With PBEsol+SOC, we obtain for the (0 1 0) surface plane of Co2CuSrF8 in Cmmm (7.2 Å film) a magnetic moment per atom of 0.58 μB per atom. With PBEsol, we obtain for the (1 0 0) surface plane of Pd2PtCo3 in C2/m (21.9 Å film) a magnetic moment per atom of 1.09 μB per atom. Calculations on the (11-20) surface of NiCo2Ge2 in P-6m2 (5.8 Å film) with r2SCAN (remark: not the ground state) yield a magnetic moment per atom of 0.58 μB per atom. Calculations on Cu2NiPt3Co2 in P-1 with r2SCAN yield a magnetic moment per atom of 0.66 μB per atom. Calculations on Os2PuSi2 in I4/mmm with PBEsol+SOC yield a magnetic moment per atom of 0.87 μB per atom. Calculations on the (010) surface of Cu2V2O7 in Fdd2 (10.2 Å film) with r²SCAN+D3(BJ) (remark: not the ground state) yield a magnetic moment per atom of 0.18 μB per atom. With LDA+U, we obtain for H4MnSOCl2 in C2 a magnetic moment per atom of 0.56 μB per atom. Calculations on the (0 0 1) surface plane of nickel(II) tungstate (NiWO4) in P21/c (10.0 Å film) with PBEsol+U yield a magnetic moment per atom of 0.33 μB per atom. With r2SCAN, we obtain for the (0 1 0) surface plane of VTiMnS4 in Cm (6.5 Å film) a magnetic moment per atom of 1.14 μB per atom. With r²SCAN+rVV10, we obtain for the (10-10) surface plane of manganese monogermanide (MnGe) in P6/mmm (7.2 Å film) a magnetic moment per atom of 1.45 μB per atom. With HISS, we obtain for the (1 0 0) surface plane of CuPd3Fe in Cmcm (5.8 Å film) a magnetic moment per atom of 0.81 μB per atom. Calculations on FeCoPt2 in Cm with HSE06 yield a magnetic moment per atom of 1.54 μB per atom.